[r2SCAN on HSE06 geometries] 4H-SiC (P63mc), F_C–Ga_Si complex, 4H polytype, charge +1, spin 1/2, on the hexagonal site of Si and the quasi-cubic site of C, about C1 symmetry, nucleus: C with 4 Si at 1.88 to 1.89 Å, 4.59 Å from the atom with the most spin (remark: this charge is never the stable one; in a test radical the isotropic part was over 25% off the all-electron value): isotropic ¹³C hyperfine coupling a = 17.1 MHz, axial ¹³C hyperfine coupling b (A∥ = a + 2b) = 1.35 MHz
[HSE] C (Fd-3m), Ag on C's site, charge 0, spin 3/2, about Td symmetry, nucleus: C with 4 C at 1.52 to 1.54 Å, 5.06 Å from the atom with the most spin, mean of 12 alike: isotropic ¹³C hyperfine coupling a = 2.13 MHz, axial ¹³C hyperfine coupling b (A∥ = a + 2b) = 0.46 MHz, net spin on the atom (in its Voronoi cell) = 0.008 electrons, net s spin on the atom (in its PAW sphere) = 0.001 electrons, net p spin on the atom (in its PAW sphere) = 0.005 electrons
[DD-PBE0 on HSE06 geometries] sapphire (Al2O3), C_Al–Ga_Al complex, charge +2, spin 1/2, about C1 symmetry, nucleus: C with 3 O at 1.28 to 1.30 Å, part of the defect, 2.87 Å from the atom with the most spin: isotropic ¹³C hyperfine coupling a = -0.08 MHz, axial ¹³C hyperfine coupling b (A∥ = a + 2b) = 0.82 MHz, net spin on the atom (in its Voronoi cell) = 0.001 electrons